According to PBEsol, the band of the O-H stretch of weakly hydrogen-bonded OH bonded to Si (the lower in wavenumber of 2 such; one mode per cell) at the reacting site before the step Mg-O-H* + Hf(NMe2)4 → Mg-O-Hf(NMe2)3* + HNMe2 (earlier: MgCp2 binds at O-H and loses Cp as CpH, then H2O replaces the grafted group's Cp with OH, releasing CpH) on hydroxylated α-cristobalite SiO2(101) (single silanols, 4.9 OH/nm²) (1.6 nm² per periodic cell) (remark: not checked against measurements; other bonds also changed, which the equation doesn't show; rough, from few k-points) has an in-plane IR intensity per cell (x + y) of 790 km/mol.